First-principles data

| Compound | Symmetry | Case | Functional | Remark | Result |
|---|---|---|---|---|---|
| TaPO | P21/c | - | AM05 | - | density of states within about 0.4 eV of the Fermi level 0.381 states/eV per atom |
| ZrSnH2 | Pmm2 | - | DFT-PBE | - | density of states within about 0.4 eV of the Fermi level 0.354 states/eV per atom |
| InB2N3 | C2/m | - | DFT (LDA) | - | density of states within about 0.4 eV of the Fermi level 0.082 states/eV per atom |
| SbBP2 | P3m1 | - | SCAN | - | density of states within about 0.4 eV of the Fermi level 0.249 states/eV per atom |
| simple cubic tin | - | - | DFT (r2SCAN) | - | density of states within about 0.4 eV of the Fermi level 0.550 states/eV per atom; highest zone-centre vibration of the computed cell 120.6 cm⁻¹ |
| Ga6SbBi5 | Cm | [010] axis strained uniaxially by -4.5% | rev-vdW-DF2 | - | density of states within about 0.4 eV of the Fermi level 0.112 states/eV per atom |
| CeNi5 | P6/mmm | at 12 GPa, started as Imm2 | DFT-PBEsol | - | density of states within about 0.4 eV of the Fermi level 1.177 states/eV per atom; spin polarisation near the Fermi level -13.31 %; largest spin moment on one atom 0.199 μB; enthalpy relative to the P6/mmm structure -0.020 meV/atom |
| W2Ti2Se7Te | P3m1 | - | r²SCAN+rVV10 | - | density of states within about 0.4 eV of the Fermi level 0.331 states/eV per atom |
| CrMnV2O8 | C2/m | -0.5% equibiaxial strain in (001) | DFT (LDA) | - | density of states within about 0.4 eV of the Fermi level 0.340 states/eV per atom; spin polarisation near the Fermi level 35.05 %; largest spin moment on one atom 3.344 μB; energy relative to the unstrained cell 0.521 meV/atom; mean in-plane stress, positive in tension -1.215 GPa |
| Ba3Au2 | R-3 | +2% equibiaxial strain in (0001) | DFT-PBEsol | - | density of states within about 0.4 eV of the Fermi level 0.846 states/eV per atom; energy relative to the unstrained cell 1.945 meV/atom; mean in-plane stress, positive in tension 0.435 GPa |
| WTeO6 | Pmmn | - | rev-vdW-DF2 | doubtful | density of states within about 0.4 eV of the Fermi level 0.181 states/eV per atom |
| CrTaNb4N6 | P3m1 | - | DFT (LDA) | - | density of states within about 0.4 eV of the Fermi level 0.308 states/eV per atom; largest spin moment on one atom 0.000 μB |
| Mn6PtNi5 | P2/m | -3.6% equibiaxial strain in (010) | DFT-PBE | - | density of states within about 0.4 eV of the Fermi level 0.689 states/eV per atom; spin polarisation near the Fermi level -33.08 %; largest spin moment on one atom 3.604 μB; energy relative to the unstrained cell 7.772 meV/atom; mean in-plane stress, positive in tension -2.069 GPa |
| ZrNb7N8 | C2/m | (010) biaxial strain, ε∥ = +2%, ε⊥ = 0 | DFT (r2SCAN) | - | density of states within about 0.4 eV of the Fermi level 0.373 states/eV per atom |
| CoPtSi4 | I41/amd | lattice parameters set to CoNiSi4 values | PW91 | - | density of states within about 0.4 eV of the Fermi level 0.188 states/eV per atom |
| TiV2NbO8 | Pm | -1% equibiaxial strain in (010) | DFT-PBEsol | - | density of states within about 0.4 eV of the Fermi level 0.374 states/eV per atom; spin polarisation near the Fermi level 73.13 %; largest spin moment on one atom 1.202 μB; energy relative to the unstrained cell 2.526 meV/atom; mean in-plane stress, positive in tension -2.172 GPa |
| La5Sb3 | P63/mcm | lattice parameters set to La5Pb3 values | DFT (r2SCAN) | - | density of states within about 0.4 eV of the Fermi level 1.015 states/eV per atom |
| TaTi2IrO8 | Pmmm | - | DFT (LDA) | - | density of states within about 0.4 eV of the Fermi level 0.326 states/eV per atom |
| In3Te4 | Fd-3m | - | r²SCAN+D4 | - | density of states within about 0.4 eV of the Fermi level 0.323 states/eV per atom |
| LaB12Pb | P4/mmm | +2% equibiaxial strain in (001) | DFT (LDA) | - | density of states within about 0.4 eV of the Fermi level 0.102 states/eV per atom; energy relative to the unstrained cell 11.28 meV/atom; mean in-plane stress, positive in tension 8.897 GPa |
| HfTiCu2Ge2 | Cmcm | - | PBE+SOC | - | density of states within about 0.4 eV of the Fermi level 0.371 states/eV per atom |
| RhAl5 | R-3c | - | DFT-PBEsol | - | density of states within about 0.4 eV of the Fermi level 0.438 states/eV per atom |
| Ga4B2N3P3 | P3m1 | lattice parameters set to Al4B2N3P3 values | rev-vdW-DF2 | - | density of states within about 0.4 eV of the Fermi level 0.153 states/eV per atom |
| Ta3NbCo8 | R3m | ISPIN = 1 | DFT (r2SCAN) | - | density of states within about 0.4 eV of the Fermi level 1.391 states/eV per atom |